Computed values

r²SCAN+SOC run on Ca2Cu3Ga (P63/mmc), neutral Ga vacancy, 36-atom cell, from the pure elements finished: defect formation energy = 2.24 eV
SCAN run on trigonal O6PoPtSr (P312), neutral vacancy on the O sublattice (V_O), 27-atom cell, chemical potentials of the pure elements (remark: doubtful: it includes the strain energy of another functional's geometry) finished: defect formation energy = 2.36 eV
PBEsol+D3 run on Ga5AlNP5 (Pm), neutral P-on-Ga antisite (site 1 of 5), 24-atom cell, from the pure elements (remark: doubtful: it includes the strain energy of another functional's geometry) finished: defect formation energy = 2.34 eV
DFT-PBEsol run on rhombohedral B2CoO6Tl (R-3), neutral vacancy on the B sublattice (V_B), 30-atom cell, chemical potentials of the pure elements finished: defect formation energy = 7.50 eV